| formula | space group | case | functional | remark | result | experimental value |
|---|---|---|---|---|---|---|
| ordered Cd<sub>0.5</sub>Zn<sub>0.5</sub>Te | R3m | - | Stillinger-Weber (force field) | - | atomic volume 31.0 Å³/atom | - |
| SrMnO3 | P63/mmc | spins ferromagnetic | DFT (PBE) | - | highest spin magnetic moment among all atomic sites 2.435 μ_B | SrMnO3 (cubic perovskite, Pm-3m): ordered moment = 2.6 μB (for Mn) |
| ordered Ta<sub>0.25</sub>Nb<sub>0.75</sub>N | P-6m2 | +1.5% uniaxial strain parallel to [0001] | DFT (PBEsol) | - | a-axis length 5.849 angstrom; lattice parameter c 2.903 angstrom; density 9.957 g/cm³; avg. NN distance r<sub>NN</sub> 2.219 angstrom; shortest Nb nearest-neighbour distance 2.224 angstrom; distance from niobium to the furthest atom in its first coordination sphere 2.235 angstrom | - |
| ordered Hf<sub>0.5</sub>Zr<sub>0.5</sub>O<sub>2</sub> | P2<sub>1</sub>/m | -1% uniaxial strain parallel to [100] | PET-OMat-S (machine-learned potential) | - | atomic volume 11.3 Å³/atom | - |
| Ag6MnFe2O6 | C2/c | - | PBE+U | - | net magnetization 0.00 Bohr magnetons per atom | - |
| Ag<sub>4</sub>TeO<sub>5</sub> | P-1 | under biaxial strain of +1% in the (010) plane | SevenNet-l3i5 (machine-learned potential) | - | strain energy per atom 0.599 meV per atom; mean in-plane stress (negative in compression) 0.667 GPa | - |
| Ba<sub>2</sub>TiSnO<sub>6</sub> | Pmm2 | - | LAK | - | electron effective mass m* 1.67 m_e | - |
| La<sub>2</sub>GeBr<sub>2</sub> | R-3m | - | r2SCAN+rVV10 | - | directional harmonic mean hole mass ⟨1/m<sub>h</sub>*⟩⁻¹ 0.881 m_e | - |
| Sb2S3 | R-3m | - | revPBE+D3 | - | calculated VBM–CBM gap 0.25 eV | Sb2S3 (orthorhombic, Pnma): band gap = 1.7 eV (300 K) |
| ordered In<sub>0.5</sub>Ga<sub>0.5</sub>S<sub>0.5</sub>Se<sub>0.5</sub> | - | freestanding sheet | DFT (PBEsol) | doubtful | ionization potential (IP) 5.90 eV | - |
| Hf<sub>2</sub>TiGeO<sub>8</sub> | P2 | - | DFT (PBEsol) | - | ΔE<sub>f</sub> -3.01 eV atom⁻¹ | - |
| ordered Hf<sub>0.75</sub>Zr<sub>0.25</sub>S<sub>1.5</sub>Se<sub>0.5</sub> | Cm | under biaxial strain of -1.2% in the (100) plane | PBE+D3(BJ) | - | strain energy per atom 3.728 meV per atom; mean in-plane stress (negative in compression) -2.099 GPa | - |
| In2ScAlN4 | Cm | on the lattice of In2GaAlN4 | PBE0 | - | calculated E<sub>g</sub> (direct) 2.958 eV | - |
| 2H delafossite CuInO<sub>2</sub> | - | - | DFT (PBE) | - | frequency of the lowest Γ-point optical mode (negative values denote imaginary frequencies) 27.73 cm-1 | - |
| LiNbO3-type MgSnO<sub>3</sub> | - | -3% uniaxial strain parallel to [0001] | rigid-ion Morse (force field) | - | frequency of the lowest Γ-point optical mode (negative values denote imaginary frequencies) 190.1 cm-1 | - |
| ScSr<sub>2</sub>TaO<sub>6</sub> | Pmm2 | +1.5% uniaxial strain parallel to [100] | DFT (PBE) | - | a-axis length 4.128 angstrom; b-axis length 8.204 angstrom; lattice parameter c 4.060 angstrom; density 6.003 g/cm³; avg. NN distance r<sub>NN</sub> 2.143 angstrom; shortest Ta nearest-neighbour distance 1.954 angstrom | - |
| Li<sub>2</sub>Sr<sub>2</sub>Mg<sub>2</sub>O<sub>5</sub> | P-3m1 | - | MACE-MPA-0 (machine-learned potential) | - | frequency of the lowest Γ-point optical mode (negative values denote imaginary frequencies) 93.72 cm-1 | - |
| InTe | Fm-3m | at 2 GPa | DFT (PBEsol) | without LO-TO splitting | ω<sub>max</sub>(Γ) 101 cm-1 | - |
| HNiO2 | Cmcm | - | DFT (PBEsol) | - | DOS within ~0.2 eV of E<sub>F</sub> 0.366 states/eV per atom | - |
| InBN<sub>2</sub> | P3m1 | - | DFT (PBE) | - | directional harmonic mean hole mass ⟨1/m<sub>h</sub>*⟩⁻¹ 0.404 m_e | - |
| SiGe | Pmma | - | HSE06 hybrid DFT | - | calculated E<sub>g</sub> (direct) 1.003 eV | - |
| SbInNi<sub>2</sub>O<sub>6</sub> | R3 | (0001) biaxial strain, ε<sub>∥</sub> = +3%, ε<sub>⊥</sub> = 0 | HSE03 | - | calculated VBM–CBM gap 2.18 eV | - |
| V<sub>3</sub>Mn<sub>3</sub>Sn<sub>2</sub> | P-6m2 | under biaxial strain of +1.6% in the (0001) plane | RPBE | - | net magnetization 0.00 Bohr magnetons per atom | - |
| Ir<sub>3</sub>PdGeSi<sub>3</sub> | Pm | - | PET-OMat-S (machine-learned potential) | - | ΔE<sub>f</sub> -0.60 eV atom⁻¹ | - |